First-principles data

Calculations on 2H-silver(10-10) (14.9 Å thick film) with PBEsol (remark: doubtful) yield a density of states within about 0.2 eV of the Fermi energy of 0.264 states/eV per atom. Calculations on a neutral Mg self-interstitial (Mg_i) in rhombohedral MgSc in R-3m (32-site supercell, μ_Sc at the Sc-rich limit) with PET-OMat-S (machine-learned potential) yield a defect formation energy of 1.84 eV. With revPBE, we obtain for trigonal ordered InP0.5As0.5(11-20) in P3m1 (6.3 Å thick film) a theoretical E_g (direct) of 1.535 eV. Calculations on cubic ordered ZnTe0.75Se0.25 in P-43m with rev-vdW-DF2 yield a CBM effective mass of 0.07 m₀.